Computed values

## O_i in low-density a-InGaZnO4 (ρ = 5.53 g/cm³), site-averaged
DD-PBE0 results
remark: a learned potential made the glass; not checked against measurements; it may sooner change its charge at most sites; a lower hop is often missed
lowest single-hop barrier (charge 0, the O-O bond passes to another pair of O): 1.65 eV

## Cl_i in a-Ga-Zn-O (Ga:Zn = 1:1), site-averaged
hybrid DFT (HSE06) results
remark: a learned potential made the glass; not checked against measurements; a lower hop is often missed; one hop doesn't show how mobile it is
smallest single-hop migration energy barrier for Cl at charge -1: 1.34 eV